First-principles data

γ-Ni31Si12
functional: HSE06
bulk modulus B: 216 GPa